Computed values

Cc Ga2Se3(010) on P-4m2 AlInP2(100) [zincblende (110)] by r2SCAN+rVV10 with HSE06 band edges -> valence offset (film less substrate) -0.455 eV, conduction offset (film less substrate) -0.586 eV
Pb (001) coating on Ti-terminated 211 MAX-type Ti2SnC (0001) by r2SCAN+rVV10 -> work of separation 2.60 J/m², work of adhesion (at most twice the metal's surface energy) 0.933 J/m², contact angle 0 degrees, spacing 2.38 Å
cubic LuRh2 (111)/X1-La2SiO5 (010) interface by r2SCAN+rVV10 with HSE06 band edges (remark: this method failed a lab check: a barrier's change between two metals on one substrate) -> electron barrier 1.74 eV, hole barrier 4.51 eV
orthorhombic BaPd (010)/hexagonal WS2 (0001) stack by r2SCAN+rVV10 (remark: this method failed a lab check: work of separation) -> work of separation 0.655 J/m²
hexagonal NiAs (10-10)/pyroxene-type BiGaO3 (001) stack by r2SCAN+rVV10 (remark: this method failed a lab check: work of separation) -> work of separation 0.721 J/m²
rutile IrO2 (101)/orthorhombic NiGe (011) stack by r2SCAN+rVV10 -> work of separation 1.82 J/m², shortest distance across 1.80 Å, contact potential 0.582 eV
Cr(110) on YPO4(100) (zircon structure) by r2SCAN+rVV10 -> spacing 1.78 Å
MgNi on amorphous HfSiO4 by DFT-r2SCAN (remark: a learned potential made the glass; this method failed a lab check: effective work function on HfO₂) -> effective work function 3.76 eV
tetragonal PrOCl (001) on a tetragonal PbTiO3 (100) substrate by r2SCAN+rVV10 with HSE06 band edges (remark: 4f levels left out) -> valence offset (film less substrate) -2.59 eV, conduction offset (film less substrate) 0.448 eV
trigonal MgBe2N2 (0001)/hexagonal MoTe2 (0001) stack by r2SCAN+rVV10 -> work of separation 0.377 J/m², shortest distance across 3.15 Å, interface dipole -0.0290 eV
orthorhombic ScSi (010)/monoclinic Bi2O3 (10-1) stack by r2SCAN+rVV10 (remark: this method failed a lab check: work of separation) -> work of separation 1.82 J/m²
Im-3m Ta(110) on Pnma CaZrO3(001) by r2SCAN+rVV10 with HSE06 band edges (remark: this method failed a lab check: a barrier's change between two metals on one substrate) -> electron barrier 1.54 eV, hole barrier 4.10 eV
Cd4TeS3 (I-42m) by DFT-r2SCAN -> shear modulus 16 GPa, Young's modulus 44 GPa
amorphous SiO2/HfO2 stack with an oxide layer whose cations are 75% germanium and 25% tungsten by DFT-r2SCAN (remark: a learned potential made the glass) -> threshold shift -0.107 V, added thickness 3.20 Å, energy per cation from its crystalline oxide 0.300 eV
anti-ThCr2Si2-type La2BiO2 (103)/cubic Ir (111) stack by r2SCAN+rVV10 -> work of separation 2.27 J/m², shortest distance across 2.15 Å, contact potential -2.17 eV
monolayer PtSeTe stacked on monolayer ZrNCl by r2SCAN+rVV10 with HSE06 band edges (remark: this method failed a lab check: barrier for holes) -> hole barrier from the lower sheet into the upper -2.61 eV
rhombohedral RbTmS2 (0001) on an orthorhombic Ta3N5 (001) substrate by r2SCAN+rVV10 with HSE06 band edges (remark: 4f levels left out) -> valence offset (film less substrate) 1.90 eV, conduction offset (film less substrate) 2.85 eV
monolayer TiS3 on a Sn (100) electrode by r2SCAN+rVV10 with HSE06 band edges (remark: this method failed a lab check: a barrier's change between two contacts, against spectra) -> electron barrier 0.232 eV, hole barrier 0.883 eV
Cmc21 Zn2PN3(100) on Pnma LaGaO3(110) by r2SCAN+rVV10 -> work of separation 1.52 J/m², shortest distance across 1.98 Å, interface dipole 1.37 eV
C15 YNi2 (110)/bcc V (110) stack by r2SCAN+rVV10 -> work of separation 4.26 J/m², shortest distance across 2.18 Å, contact potential -0.953 eV
orthorhombic Zr2Se (010)/hexagonal Ho (10-11) stack, coincidence cell 3 by r2SCAN+rVV10 -> work of separation 2.47 J/m², shortest distance across 2.72 Å, contact potential 0.457 eV
orthorhombic Ag2GeS3 (010)/cubic Si (111) stack by r2SCAN+rVV10 -> shortest distance across 2.14 Å
tetragonal Ba2HfS4 (001)/tetragonal Ba3SiO5 (001) stack by r2SCAN+rVV10 -> work of separation 0.751 J/m², shortest distance across 2.39 Å, interface dipole 1.73 eV
monoclinic Zn3Mo2O9 (001)/cubic AgCl (111) stack by r2SCAN+rVV10 -> work of separation 0.563 J/m², shortest distance across 2.34 Å, interface dipole -0.607 eV